With an optimally tuned hybrid (PBE-based), we obtain for Zn2InSbO6 [R3] an optimally tuned short-range exact-exchange fraction of 24.2 % and a second central moment of the Wannier function used in the tuning procedure of 1.00 Å².

Calculations on La4SrSi3O13 [P63] with an optimally tuned hybrid (PBE-based) yield an optimally tuned short-range exact-exchange fraction of 25.1 % and a second central moment of the Wannier function used in the tuning procedure of 1.24 Å².

Calculations on KLu2CuS4 [Cmcm] with an optimally tuned hybrid (PBE-based) yield an optimally tuned short-range exact-exchange fraction of 34.5 % and a second central moment of the Wannier function used in the tuning procedure of 2.16 Å².

Calculations on WCdMg2O6 [R3] with an optimally tuned hybrid (PBE-based) yield an optimally tuned short-range exact-exchange fraction of 26.6 % and a second central moment of the Wannier function used in the tuning procedure of 1.26 Å².

With an optimally tuned hybrid (PBE-based), we obtain for Ba3ZnO4 [Pnma] an optimally tuned short-range exact-exchange fraction of 22.8 % and a second central moment of the Wannier function used in the tuning procedure of 1.89 Å².

With an optimally tuned hybrid (PBE-based), we obtain for Cu2SrGeSe4 [P3121] an optimally tuned short-range exact-exchange fraction of 33.8 % and a second central moment of the Wannier function used in the tuning procedure of 2.39 Å².

With an optimally tuned hybrid (PBE-based), we obtain for Ga4CaO7 [C2/c] an optimally tuned short-range exact-exchange fraction of 29.3 % and a second central moment of the Wannier function used in the tuning procedure of 1.00 Å².

Calculations on Sb2TeSe2 [R3m] with an optimally tuned hybrid (PBE-based) yield an optimally tuned short-range exact-exchange fraction of 17.7 % and a second central moment of the Wannier function used in the tuning procedure of 4.34 Å².

Calculations on wurtzite-stannite CdCu2GeS4 [Pmn21] with an optimally tuned hybrid (PBE-based) yield an optimally tuned short-range exact-exchange fraction of 26.0 % and a second central moment of the Wannier function used in the tuning procedure of 0.63 Å².

Calculations on Al2SiTe [I-42d] with an optimally tuned hybrid (PBE-based) yield an optimally tuned short-range exact-exchange fraction of 23.7 % and a second central moment of the Wannier function used in the tuning procedure of 4.07 Å².

Calculations on stannite-type ZnAg2GeS4 with an optimally tuned hybrid (PBE-based) yield an optimally tuned short-range exact-exchange fraction of 26.8 % and a second central moment of the Wannier function used in the tuning procedure of 2.14 Å².

With an optimally tuned hybrid (PBE-based), we obtain for ordered Mg0.5Cd0.5GeAs2 [I-4] an optimally tuned short-range exact-exchange fraction of 24.5 % and a second central moment of the Wannier function used in the tuning procedure of 3.77 Å².

Calculations on W2PbO8 [P2/c] with an optimally tuned hybrid (PBE-based) yield an optimally tuned short-range exact-exchange fraction of 20.9 % and a second central moment of the Wannier function used in the tuning procedure of 1.05 Å².

With an optimally tuned hybrid (PBE-based), we obtain for bytízite (Cu3SbSe3) an optimally tuned short-range exact-exchange fraction of 26.0 % and a second central moment of the Wannier function used in the tuning procedure of 0.61 Å².

With an optimally tuned hybrid (PBE-based), we obtain for BaTe2O6 [Cmcm] an optimally tuned short-range exact-exchange fraction of 26.0 % and a second central moment of the Wannier function used in the tuning procedure of 1.00 Å².

Calculations on SnCdAg2SeS3 [Cm] with an optimally tuned hybrid (PBE-based) yield an optimally tuned short-range exact-exchange fraction of 27.1 % and a second central moment of the Wannier function used in the tuning procedure of 2.07 Å².

Calculations on CdHfB2O6 [R-3] with an optimally tuned hybrid (PBE-based) yield an optimally tuned short-range exact-exchange fraction of 31.2 % and a second central moment of the Wannier function used in the tuning procedure of 0.91 Å².

Calculations on ThOS [P4/nmm] with an optimally tuned hybrid (PBE-based) yield an optimally tuned short-range exact-exchange fraction of 28.9 % and a second central moment of the Wannier function used in the tuning procedure of 2.40 Å².

With an optimally tuned hybrid (PBE-based), we obtain for K3GeTe3 [C2/c] an optimally tuned short-range exact-exchange fraction of 36.4 % and a second central moment of the Wannier function used in the tuning procedure of 2.97 Å².

Calculations on AgCu2AsS4 [I-42m] with an optimally tuned hybrid (PBE-based) yield an optimally tuned short-range exact-exchange fraction of 24.8 % and a second central moment of the Wannier function used in the tuning procedure of 0.78 Å².

With an optimally tuned hybrid (PBE-based), we obtain for Mg6Se5S [C2/m] an optimally tuned short-range exact-exchange fraction of 38.1 % and a second central moment of the Wannier function used in the tuning procedure of 2.31 Å².

With an optimally tuned hybrid (PBE-based), we obtain for AlCu2BS4 [I-4] an optimally tuned short-range exact-exchange fraction of 24.1 % and a second central moment of the Wannier function used in the tuning procedure of 3.80 Å².

Calculations on ordered Mg0.25Hg0.5Cd0.25S [I-42m] with an optimally tuned hybrid (PBE-based) yield an optimally tuned short-range exact-exchange fraction of 29.0 % and a second central moment of the Wannier function used in the tuning procedure of 2.49 Å².

With an optimally tuned hybrid (PBE-based), we obtain for SrHCl [P4/nmm] an optimally tuned short-range exact-exchange fraction of 39.6 % and a second central moment of the Wannier function used in the tuning procedure of 1.89 Å².

Calculations on ordered Cd0.5Zn0.5Te [I-42d] with an optimally tuned hybrid (PBE-based) yield an optimally tuned short-range exact-exchange fraction of 34.3 % and a second central moment of the Wannier function used in the tuning procedure of 3.55 Å².

Calculations on ZnCu2SiS4 [Pmn21] with an optimally tuned hybrid (PBE-based) yield an optimally tuned short-range exact-exchange fraction of 25.4 % and a second central moment of the Wannier function used in the tuning procedure of 3.82 Å².

Calculations on kesterite SnZnCu2S4 with an optimally tuned hybrid (PBE-based) yield an optimally tuned short-range exact-exchange fraction of 24.0 % and a second central moment of the Wannier function used in the tuning procedure of 3.74 Å².

With an optimally tuned hybrid (PBE-based), we obtain for double perovskite BiYBa2O6 an optimally tuned short-range exact-exchange fraction of 22.4 % and a second central moment of the Wannier function used in the tuning procedure of 1.32 Å².

Calculations on stannite InZn2CuS4 [I-42m] with an optimally tuned hybrid (PBE-based) yield an optimally tuned short-range exact-exchange fraction of 27.1 % and a second central moment of the Wannier function used in the tuning procedure of 0.67 Å².

Calculations on ordered AgIn0.5Ga0.5TeSe [C2] with an optimally tuned hybrid (PBE-based) yield an optimally tuned short-range exact-exchange fraction of 31.0 % and a second central moment of the Wannier function used in the tuning procedure of 3.22 Å².

With an optimally tuned hybrid (PBE-based), we obtain for AlLuO3 [Pnma] an optimally tuned short-range exact-exchange fraction of 31.4 % and a second central moment of the Wannier function used in the tuning procedure of 1.06 Å².

Calculations on La2B4O9 [P-1] with an optimally tuned hybrid (PBE-based) yield an optimally tuned short-range exact-exchange fraction of 29.5 % and a second central moment of the Wannier function used in the tuning procedure of 1.32 Å².